TiN (space group No. 225), vacancy-mediated migration of La, substitutional on the Ti site, paired with V_Ti
functional: PBEsol on r2SCAN geometries
remark: not checked against measurements
solute–vacancy binding energy (positive = attractive): 0.22 eV

gaseous GaMe2(SMe), name: (methanethiolato)dimethylgallium
functional: G0W0@ωB97X-D3(BJ)//ωB97X-D3(BJ)
remark: not checked against measurements
EB of occupied level 8 (numbered from the HOMO, degenerate levels grouped): 22.0 eV
EB of occupied level 9 (numbered from the HOMO, degenerate levels grouped): 23.9 eV
EB of occupied level 10 (numbered from the HOMO, degenerate levels grouped): 25.7 eV